DFT results

Compound & Symmetry & Theory & Mean atomic volume [Å3/atom] \\
\hline
NbZr2ScC4 & Cmmm & r²SCAN & 12.4 \\
LiSiB & F-43m & HSE & 10.3 \\